DFT results

Calculations on Co2Zr [Fd-3m, #227] with PBEsol yield a density of states within about 0.4 eV of the Fermi energy of 1.241 states/eV per atom. With PBEsol, we obtain for a neutral N vacancy in WC-type NbN [P-6m2] (36-atom cell) a density of states within about 0.4 eV of the Fermi energy of 0.253 states/eV per atom. Calculations on B20 NiSi [P213] with optB88-vdW yield a density of states within about 0.4 eV of the Fermi energy of 0.354 states/eV per atom. Calculations on a neutral vacant Ti site (Va_Ti) (next to 1 C and 5 N) in Ti4CN3 [Cmmm, #65] (32-atom simulation cell) with r²SCAN yield a density of states within about 0.4 eV of the Fermi energy of 0.303 states/eV per atom. With r²SCAN, we obtain for a neutral vacant C site (Va_C) in Zr3HfCN3 [Amm2, #38] (32-atom simulation cell) a density of states within about 0.4 eV of the Fermi energy of 0.295 states/eV per atom. Calculations on a Sb-on-Si substitution (Sb_Si) (next to 4 Si, 1 Ta and 3 Ti) in TaTi3Si8 [Amm2, #38] (dopant: Sb, 4.17%) with PBE yield a density of states within about 0.4 eV of the Fermi energy of 0.397 states/eV per atom. With r²SCAN, we obtain for ordered Ta0.5Nb0.5Al3 [Cmmm, #65] a density of states within about 0.4 eV of the Fermi energy of 0.138 states/eV per atom. Calculations on a Sb-on-Ir substitution (Sb_Ir) in rutile-type IrO2 (1 of 8 replaced) with PBEsol yield a density of states within about 0.4 eV of the Fermi energy of 0.423 states/eV per atom. With GFN1-xTB (tight binding), we obtain for Mo2ZrWSe8 [Pmm2, #25] (remark: doubtful: it relaxed to a cell whose proportions differ from the given one's by over 8%) a density of states within about 0.4 eV of the Fermi energy of 0.373 states/eV per atom, a Voigt–Reuss–Hill shear modulus of 18.71 GPa, an E_Hill of 49.31 GPa, a maximum zone-centre vibrational frequency of the computational cell of 281.1 cm-1 and an enthalpy of mixing ΔH_mix from the Pmm2 end members WMo3Se8 and WZr3Se8 of 4.744 meV atom⁻¹. Calculations on a Si-on-Ga substitution (Si_Ga) (next to 4 Bi) in Ga5P2Bi3 [Imm2, #44] (dopant: Si, 20%) with PBE yield a density of states within about 0.4 eV of the Fermi energy of 0.271 states/eV per atom. Calculations on a Ga-on-Si substitution (Ga_Si) (next to 4 C) in Si2CGe [P3m1, #156] (dopant: Ga, 6.25%) with GFN1-xTB (tight binding) yield a density of states within about 0.4 eV of the Fermi energy of 0.087 states/eV per atom. Calculations on a Sb-on-Bi substitution (Sb_Bi) in PdBi [P6_3/mmc, #194] (dopant: Sb, 25%) with r²SCAN yield a density of states within about 0.4 eV of the Fermi energy of 0.454 states/eV per atom. With PBEsol, we obtain for WTi2HfSi8 [Pm, #6] a density of states within about 0.4 eV of the Fermi energy of 0.398 states/eV per atom. With revPBE, we obtain for a neutral Cu vacancy in CuRh2S4 [I41/amd] (28-atom cell) (remark: doubtful) a density of states within about 0.4 eV of the Fermi energy of 0.610 states/eV per atom. With PBEsol, we obtain for Mn [Im-3m, #229] (remark: doubtful) a density of states within about 0.4 eV of the Fermi energy of 2.030 states/eV per atom. With r²SCAN, we obtain for LiTi [Pm-3m, #221] a density of states within about 0.4 eV of the Fermi energy of 0.815 states/eV per atom, a spin polarization near E_F of -12.93 % and a maximum atom-resolved spin moment of 0.813 μB. With r²SCAN, we obtain for a Ni-on-Co substitution (Ni_Co) (14-fold site) in PtCo2Fe3 [P2/m, #10] (dopant: Ni, 25%) a density of states within about 0.4 eV of the Fermi energy of 0.598 states/eV per atom, a spin polarization near E_F of -57.09 %, a total spin magnetic moment of the cell of 24.46 μB and a maximum atom-resolved spin moment of 3.082 μB. With PBE, we obtain for a Pb-on-Hf substitution (Pb_Hf) in Ti2ZrHfN4 [Cmmm, #65] (1 of 4 replaced) a density of states within about 0.4 eV of the Fermi energy of 0.414 states/eV per atom. With r²SCAN, we obtain for C15 Cr2Nb [Fd-3m, #227] a density of states within about 0.4 eV of the Fermi energy of 0.940 states/eV per atom. With GFN1-xTB (tight binding), we obtain for Ta substituting for Nb in NbSi3C4 [P3m1] (1 in 4) a density of states within about 0.4 eV of the Fermi energy of 0.421 states/eV per atom. Calculations on ordered Hf0.25Ti0.75N [Pmmm, #47] with PBE yield a density of states within about 0.4 eV of the Fermi energy of 0.389 states/eV per atom. With PBEsol, we obtain for Ga substituting for Si (next to 4 Ge) in Ge3Si2C [P3m1] (1 in 8) a density of states within about 0.4 eV of the Fermi energy of 0.137 states/eV per atom. With PBEsol, we obtain for a neutral vacant Pd site (Va_Pd) in Cu3Pd [P4/mmm, #123] (biaxial ε_∥ = -2% on (001), 32 atoms/cell) a density of states within about 0.4 eV of the Fermi energy of 0.331 states/eV per atom. With WC, we obtain for neutral H at an interstitial site (H_i) in Pt [Fm-3m, #225] (27-atom simulation cell) a density of states within about 0.4 eV of the Fermi energy of 1.471 states/eV per atom. Calculations on WMo2TaN4 [P-6m2] with PBEsol yield a density of states within about 0.4 eV of the Fermi energy of 0.337 states/eV per atom. Calculations on GaAl [Pm] with PBE yield a density of states within about 0.4 eV of the Fermi energy of 0.374 states/eV per atom. Calculations on a Si-on-As substitution (Si_As) (site 1 of 2) in Ga4As3Bi [Pmm2, #25] (dopant: Si, 16.7%) with PBEsol yield a density of states within about 0.4 eV of the Fermi energy of 0.154 states/eV per atom. Calculations on a K-on-Ba substitution (K_Ba) in IrCaBa2O6 [Fm-3m, #225] (1 of 6 replaced) with LDA (remark: doubtful) yield a density of states within about 0.4 eV of the Fermi energy of 0.609 states/eV per atom. Calculations on Ge substituting for As in CaCo2As2 [I4/mmm] (25% Ge) with r2SCAN+rVV10 yield a density of states within about 0.4 eV of the Fermi energy of 0.553 states/eV per atom, a total spin magnetic moment of the cell of 2.74 μB and a maximum atom-resolved spin moment of 0.744 μB. With AM05, we obtain for cubic V3Si (remark: doubtful) a density of states within about 0.4 eV of the Fermi energy of 1.160 states/eV per atom. Calculations on ordered Ge0.25Si0.75 [R-3, #148] with GFN1-xTB (tight binding) yield a density of states within about 0.4 eV of the Fermi energy of 0.217 states/eV per atom. Calculations on a P-on-C substitution (P_C) (next to 6 Hf) in Ta3Hf2C5 [C2/m, #12] (1 of 15 replaced) with PW91 yield a density of states within about 0.4 eV of the Fermi energy of 0.264 states/eV per atom.